Computed values

the amorphous Zr0.8B0.2O1.63N0.18/1L-MoS2 interface was studied in r2SCAN with hybrid band edges (remark: a learned potential made the glass; this method failed its lab check), where its conduction band offset (barrier for electrons) equals 1.737 eV and its valence band offset (barrier for holes) equals 1.161 eV.
Within r²SCAN, zinc oxide (10-10) with a platinum monobismuthide overlayer is found to have an areal energy density of the interface of 1.23 J m-2.
Within r²SCAN, Sb on AlAs(110) is found to have an areal energy density of the interface of 0.66 J m-2.
Within dielectric-dependent PBE0, the amorphous Hf0.9In0.1O1.95/gallium nitride interface (remark: a learned potential made the glass) is found to have a computed E_g of the dielectric of 5.701 eV.